| crystal | symmetry | method | mean distance from the Hg site to its 6 nearest neighbours [Å] |
|---|---|---|---|
| NbHgI4 | C2/m, #12 | r2SCAN+D3(BJ) | 3.473 |
| HgSbSe2I | C2/m, #12 | HSE06 | 3.024 |
| mercury(II) molybdate (HgMoO4) | P2/c, #13 | r2SCAN | 2.388 |
| HgPb2SnS4 | C2/m, #12 | PBEsol | 2.800 |
| Sn3Hg3Se2Te4 | Cm, #8 | r2SCAN+rVV10 | 3.043 |
| ordered HgSnS1.5Te0.5 | Cm, #8 | PBEsol | 2.911 |
| Hg5S2SeTe2 | C2/m | r2SCAN | 2.921 |